DFT results

According to HISS, the (001) surface of KTcO3 (P21/m) (19.6 Å film) has a valence band maximum below the vacuum level of 5.52 eV.

According to HSE06@PBE, the (010) facet of ordered Sn0.2Ge0.8Te (Cm, #8) (4.2 Å thick film) has a valence band maximum below the vacuum level of 4.47 eV.

According to rVV10, a sheet of Bi5SbS3Te6 (Cm) (2 layers) (remark: doubtful) has a valence band maximum below the vacuum level of 4.94 eV.

According to mBEEF, the (100) surface of Al2BP2As (I-4m2) (7.3 Å film) has a valence band maximum below the vacuum level of 5.38 eV.

At the GGA-PBEsol level, the (11-20) facet of KScO2 (P6_3/mmc, #194) (4.8 Å thick film) shows a valence band maximum below the vacuum level of 3.39 eV.

According to r²SCAN, the (11-20) surface of KCaBr3 (R-3) (7.6 Å film) has a valence band maximum below the vacuum level of 7.04 eV.

According to GGA-PBEsol, the (110) facet of Ag2PbBr4 (C2/m, #12) (12.7 Å thick film) has a valence band maximum below the vacuum level of 6.28 eV.

According to vdW-DF3-opt2, the (100) facet of ordered Mg0.75Zn0.25O (P4/nmm, #129) (4.5 Å thick film) has a valence band maximum below the vacuum level of 4.35 eV.

At the WC+SOC level, the (11-20) surface of HfTe (P-6m2) (7.4 Å film) shows a valence band maximum below the vacuum level of 3.77 eV.

At the HISS level, the (11-20) facet of BaAlSnH (P3m1, #156) (9.1 Å thick film) shows a valence band maximum below the vacuum level of 4.12 eV.

According to rVV10, a sheet of HfTeSe4 (C2/m, #12) (2L) has a valence band maximum below the vacuum level of 5.70 eV.

According to HSEsol, a sheet of AcFBrI (R3m, #160) (2L) (remark: doubtful) has a valence band maximum below the vacuum level of 7.26 eV.

At the r2SCAN+D3(BJ)-ATM+SOC level, the (110) facet of CaCuAs (I4_1md, #109) (7.2 Å thick film) shows a valence band maximum below the vacuum level of 4.06 eV.

At the HSE level, the (010) facet of ordered Mg0.5Cd0.5S0.75Se0.25 (Cm, #8) (8.2 Å thick film) shows a valence band maximum below the vacuum level of 6.72 eV.

According to HSE, the (110) facet of Ba2CdP2 (Cmc2_1, #36) (12.9 Å thick film) has a valence band maximum below the vacuum level of 2.80 eV.

At the optB88-vdW level, a sheet of tellurium trioxide (C2/m, #12) (2L) shows a valence band maximum below the vacuum level of 9.40 eV.

According to mBEEF, a sheet of Li2PtBr6 (P-31m, #162) (3L) has a valence band maximum below the vacuum level of 7.56 eV.

At the r²SCAN level, the (100) facet of RbO4I (I4_1/a, #88) (9.0 Å thick film) shows a valence band maximum below the vacuum level of 7.50 eV.

According to HISS, the (100) facet of Ag2SnS2Te (Cmc2_1, #36) (6.1 Å thick film) has a valence band maximum below the vacuum level of 6.47 eV.

At the r²SCAN level, the (100) facet of RbKMgH4 (I4mm, #107) (6.1 Å thick film) shows a valence band maximum below the vacuum level of 3.58 eV.

At the GGA-PBEsol level, the (11-20) facet of ordered GaP0.5Sb0.5 (P3m1, #156) (10.2 Å thick film) shows a valence band maximum below the vacuum level of 4.80 eV.

At the r2SCAN+rVV10 level, a sheet of Pb2CdI6 (P-31m) (1 layer) shows a valence band maximum below the vacuum level of 6.56 eV.

At the SCAN+rVV10 level, the (001) surface of Mg2SiO4 (Fddd) (13.5 Å film) shows a valence band maximum below the vacuum level of 7.17 eV.

At the r2SCAN+D3(BJ) level, a sheet of SrH2S2 (P-3m1) (1 layer) shows a valence band maximum below the vacuum level of 5.52 eV.